Simulation summary

Within r²SCAN, the Si vacancy near the interface of a SiO2 layer on 4H-SiC(1-100) (0.2 Å into the 4H-SiC from interface 2, at a site bonded to 3 C + 1 O) (remark: one site in one model; a metastable level in HSE06; the defect moves or rebonds away from this site; a broken-symmetry spin state; the same calculation in HSE06 missed its lab check) is found to have a (0/-1) charge transition level above the VBM of 4H-SiC of 1.50 eV.